First-principles data

compound, system, theory, remark, result
bare (-111)-oriented monoclinic HfO2 surface, "ordered monolayer of the carboxylic acid C8H8O2 (R-COOH → RCOO* + H*, R = benzyl, H* on a surface anion), 2.29 molecules/nm², 1 per cell", rev-vdW-DF2, this kind of calculation missed its lab check; such changes were mostly too negative, "work function shift ΔΦ on coating (vacuum-level step, excluding band bending) -1.32 eV"
bare Pt(111) surface, "ordered monolayer of the carboxylic acid C12H22O2 (R-COOH → RCOO* + ½ H2, R = undec-10-enyl), 3.75 molecules/nm², 1 per cell", rev-vdW-DF2, this kind of calculation missed its lab check; such changes were mostly too negative, work function shift relative to the uncoated surface -1.68 eV
bare rutile SnO2(110), "ordered monolayer of the thiol C12H23F3S (R-SH → RS* + H*, R = 12,12,12-trifluorododecyl, H* on a surface anion), 3.11 molecules per nm², 2 per cell", BEEF-vdW on rev-vdW-DF2 geometries, this kind of calculation missed its lab check; sensitive to the slab's thickness; such changes were mostly too negative, "work function shift ΔΦ on coating (vacuum-level step, excluding band bending) -0.26 eV"
bare RuAl(110), "ordered monolayer of the carboxylic acid C19H38O2 (R-COOH → RCOO* + ½ H2, R = octadecyl), 3.99 molecules per nm², 1 per cell", optB88-vdW on rev-vdW-DF2 geometries, this kind of calculation missed its lab check; r2SCAN+rVV10's magnetism here may be an artefact; such changes were mostly too negative; noisy by about 0.05 eV, work function shift relative to the uncoated surface -1.40 eV
bare Ni(111) surface, "ordered monolayer of the sulfonic acid C8H18O3S (R-SO3H → RSO3* + ½ H2, R = octyl), 4.81 molecules/nm², 1 per cell", rev-vdW-DF2, this kind of calculation missed its lab check; such changes were mostly too negative, work function shift relative to the uncoated surface -0.65 eV
bare NiAl(110), "ordered monolayer of the thiol C12H10S (R-SH → RS* + ½ H2, R = biphenyl-4-yl), 4.33 molecules per nm², 2 per cell", BEEF-vdW on rev-vdW-DF2 geometries, this kind of calculation missed its lab check; such changes were mostly too negative, work function shift relative to the uncoated surface -1.33 eV
bare wurtzite ZnO(10-10), "ordered monolayer of the thiol C12H10S (R-SH → RS* + H*, R = biphenyl-4-yl, H* on a surface anion), 3.98 molecules per nm², 2 per cell", BEEF-vdW on rev-vdW-DF2 geometries, this kind of calculation missed its lab check; such changes were mostly too negative, "work function shift ΔΦ on coating (vacuum-level step, excluding band bending) -0.39 eV"
bare W(110) surface, "ordered monolayer of the phosphonic acid C18H39O3P (R-PO(OH)2 → RPO3H* + ½ H2, R = octadecyl), 4.04 molecules/nm², 2 per cell", r2SCAN+rVV10 on rev-vdW-DF2 geometries, this kind of calculation missed its lab check; such changes were mostly too negative, work function shift relative to the uncoated surface -2.79 eV